{"compound": "triclinic Al2Cs2OSe3", "space_group": "P-1, no. 2", "system": "temperature: 300", "method": "Boltzmann equation in r2SCAN", "r2SCAN direction-averaged lattice thermal conductivity κ_L at 300 K [W/mK]": 0.41, "minimum over directions of the lattice thermal conductivity κ_l at 300 K from r2SCAN Boltzmann transport [W/mK]": 0.19, "max/min LTC anisotropy at 300 K (DFT-r2SCAN + BTE)": 4.28, "mean phonon Γ/ω at 300 K (r2SCAN BTE) [%]": 6.10, "relative coherence contribution to the lattice thermal conductivity at 300 K (BTE, r2SCAN) [%]": 32.00}